DFT results

- Ga2AlP3 in I-4m2, (100) surface, 3.9 Å film: HSE06@PBE computed band gap 2.77 eV
- Ti2Mo5 in Fmmm: MACE-MPA-0 (machine-learned potential) formation energy -0.07 eV per atom
- WP(100) in I4$_1$md, d$_{slab}$ = 6.4 Å: r²SCAN (remark: doubtful: it includes the strain energy of another functional's geometry) surface energy 2.37 J/m²
- rhombohedral CrBr$_3$, 2D sheet, 1L nanosheet: LDA electron affinity 4.96 eV
- SnSiGe$_2$ in Pm, As$_{\mathrm{Ge}}$ center (site 2 of 6), 8.33% As doping: PBE lattice constant a 7.277 Å, lattice constant b 4.200 Å, lattice constant c 10.20 Å, mean distance from the doped site to its 4 nearest neighbours 2.597 Å, change in volume per atom 0.725 %
- LaAgO2 in R-3m, (11-20) surface, 5.7 Å film: PBEsol electron affinity 1.69 eV
- carobbiite (KF), (110) facet, d$_{slab}$ = 7.5 Å: PBEsol surface energy 0.42 J/m²
- L10 FePd(110), d$_{slab}$ = 3.8 Å: MACE-MPA-0 (machine-learned potential) surface energy 1.63 J/m²
- MgCd$_2$O$_3$(10$\bar{1}$0) in P$\bar{3}$m1, d$_{slab}$ = 5.6 Å: PBEsol ionization potential 5.67 eV
- Ga$_4$Al$_3$As$_7$ in Cm, Al$_{\mathrm{As}}$ (q = 0) center (site 3 of 7), 42-atom supercell, referenced to the pure elements: LDA (remark: doubtful: it includes the strain energy of another functional's geometry) formation energy 2.86 eV
- Mg$_5$S$_3$Se$_2$(11$\bar{2}$0) in R3m, d$_{slab}$ = 4.1 Å: PBE+D3(BJ) (remark: doubtful: it includes the strain energy of another functional's geometry) surface energy 0.61 J/m²
- wurtzite InN in P63mc, (10-10) surface, 12.3 Å film: vdW-DF-C09 (remark: doubtful: it includes the strain energy of another functional's geometry) surface energy 1.54 J/m²
- InGa$_3$Se$_3$S in P3m1, Cd$_{\mathrm{In}}$ center, 1 out of 4: PBE+D3(BJ) lattice constant a 3.788 Å, lattice constant c 15.72 Å, mean distance from the doped site to its 4 nearest neighbours 2.611 Å, change in volume per atom -1.417 %
- CaC2-type BaO$_2$(001), d$_{slab}$ = 13.8 Å: HSE06@PBE computed smallest direct gap 4.069 eV
- NaNCO(11$\bar{2}$0) in R3m, d$_{slab}$ = 3.5 Å: LDA computed smallest direct gap 5.073 eV
- PbFCl-type SrFCl(100), d$_{slab}$ = 10.4 Å: PBE surface energy 0.44 J/m²